YNi4Ge2 [Pnma]
functional: r2SCAN meta-GGA
theoretical density: 7.96 g/cc
energy above the convex hull of competing phases: 93 meV atom⁻¹
cohesive energy E_c: 4.80 eV atom⁻¹
total DOS at the Fermi energy: 0.55 per eV per atom

Sn4TeS3 [Pm]
functional: optB88-vdW
cell volume per atom: 27.8 Å3/atom